Computed values

| formula | space group | case | theory | remark | result |
|---|---|---|---|---|---|
| CaHgBr₂ | R-3m | - | PET-OMat-S (machine-learned potential) | doubtful: it relaxed to a cell whose proportions differ from the given one's by over 8% | heat of formation -1.63 eV per atom |
| Cu₂InAlS₄ | I-42m | (100) face, film 8.1 angstroms in thickness | DFT (PBEsol) | - | valence band maximum below the vacuum level 4.97 eV |
| Zn₂HfGeO₆ | R3 | - | DFT (PBEsol) | - | heat of formation -2.15 eV per atom |
| chalcopyrite CdGeP2 | I-42d | Ti substituting for Cd, 1 in 8 | TM | - | net spin magnetisation per cell 2 Bohr magnetons; maximum site-projected spin moment 1.235 Bohr magnetons |
| Ta₃In | P4/mmm | - | r2SCAN meta-GGA | - | cell volume per atom 18.7 Å³ per atom |
| PbO₂ | C2/m | (001) face, film 8.4 angstroms in thickness | HISS | - | valence band maximum below the vacuum level 9.10 eV |
| Mg₅In | Amm2 | (100) face, film 6.5 angstroms in thickness | DFT (PBEsol) | - | density of electronic states g(E) within roughly 0.2 eV on either side of the Fermi level 0.555 states/eV per atom |
| Be₂HgZnS₄ | Cm | (010) face, film 7.3 angstroms in thickness | HSE06 hybrid DFT | - | average nearest-neighbor distance 2.139 Å; vertical distance between the film's topmost and bottommost nuclei 6.393 Å; shortest interatomic contact 2.027 Å |
| Sn₃P₄ | R-3m | neutral point defect P_Sn (3-fold site), in the tin-rich limit, using a cell of 28 atoms | MS-B86bl | doubtful: it includes the strain energy of another functional's geometry | E_form 0.66 eV |
| Sc₂Pd₅Al | Pbam | point defect La_Sc, 1 out of 8 | r2SCAN meta-GGA | - | density of electronic states g(E) within roughly 0.4 eV on either side of the Fermi level 0.482 states/eV per atom |
| Ag₂GeS₂Te | Imm2 | (100) face, film 8.3 angstroms in thickness | HISS | - | computed band gap Eg 2.27 eV |
| CaAl₂Se₄ | I422 | (100) face, film 14.9 angstroms in thickness | DFT (PBEsol) | - | surface energy per unit area 0.20 J/m^2 |
| MgTbNi | Cmcm | - | PET-OMat-S (machine-learned potential) | - | cell volume per atom 21.3 Å³ per atom |
| ZnWO₄ | P2₁/c | (010) face, film 9.3 angstroms in thickness | r2SCAN meta-GGA | - | valence band maximum below the vacuum level 7.85 eV |
| TiPd₆Bi | P4/mmm | neutral point defect Ti_Bi, 32-atom supercell | r2SCAN+D3(BJ)-ATM | - | density of electronic states g(E) within roughly 0.4 eV on either side of the Fermi level 0.431 states/eV per atom |
| ZrTaAg | P4/nmm | (100) face, film 5.1 angstroms in thickness | DFT (PBEsol) | - | density of electronic states g(E) within roughly 0.2 eV on either side of the Fermi level 1.063 states/eV per atom |
| LaBiFe₂O₆ | R32 | - | WC | doubtful: it includes the strain energy of another functional's geometry | heat of formation -1.89 eV per atom |
| YTiSi2O7 | C2 | neutral O vacancy (site 2 of 4), 33-atom cell | r2SCAN0 | - | computed energy gap between occupied and unoccupied states 4.238 eV; net spin magnetisation per cell 3 Bohr magnetons; maximum site-projected spin moment 0.784 Bohr magnetons |
| Mg2LaPt2 | I4/mmm | Au substituting for Pt, 1 in 10 | HISS | - | density of electronic states g(E) within roughly 0.4 eV on either side of the Fermi level 0.388 states/eV per atom |
| CaV₂Ga₄ | I4/mmm | (101) face, film 12.1 angstroms in thickness | DFT (PBEsol) | - | vacuum work function 4.59 eV |
| HfAuAl | P31m | neutral point defect Heᵢ, 27-atom simulation cell, with respect to the elemental phases | r2SCAN+SOC | doubtful: it includes the strain energy of another functional's geometry | E_form 2.74 eV |
| Hf₄S₂Se₅Te | P3m1 | - | HSE06+D3(BJ) | - | density of electronic states g(E) within roughly 0.4 eV on either side of the Fermi level 0.102 states/eV per atom |
| Sb₆S₂Se₃Te₄ | P1 | neutral point defect Sb_S (site 1 of 2), 30-atom supercell | HSE06+D3(BJ) | - | computed energy gap between occupied and unoccupied states 0.000 eV |
| Ru₂AgCu₃ | Amm2 | (110) face, film 4.4 angstroms in thickness | r2SCAN+SOC | - | surface energy per unit area 1.33 J/m^2 |